Within PBEsol (partly with r2SCAN force constants) + T-matrix and Boltzmann transport, Mn_Si in zincblende GeSi in F-43m (chemically ordered model, uncharged defects at 1E20/cm³, 3 unpaired e⁻ per defect) (remark: the same calculation in r2SCAN missed its lab check; leaves out scattering by the defect's spin or reorientation; rough, as its electronic state depends on the k-points; the real, disordered material conducts heat much less well) is found to have a lattice thermal conductivity at room temperature with a boundary scattering length of 20 nm of 6.37 W/mK, a lattice thermal conductivity at room temperature with a boundary scattering length of 100 nm of 11.3 W/mK and a lattice thermal conductivity at room temperature with a boundary scattering length of 1000 nm of 16.1 W/mK.

A Zn atom (bonded to 4 O; 3.54 Å from the defect) at an O vacancy (charge 0; the missing O was bonded to 1 In, 1 Ga and 1 Zn; nearest metals Ga at 1.4 Å, Zn at 1.6 Å, In at 2.4 Å, Ga at 3.1 Å and In at 3.4 Å) in amorphous oxide with a metal composition of In:Ga:Zn = 1:3:2 was studied in HSE06 on r2SCAN geometries (remark: such values missed their lab check; a learned potential made the glass), where its ⁶⁷Zn quadrupole coupling C_Q (eQV_zz/h) equals 26.1 MHz.